alpha-cadmium orthotellurate, -3% equibiaxial strain in (010) | PET-MAD-S 1.6 (machine-learned potential) | volume 12.1 Å³ per atom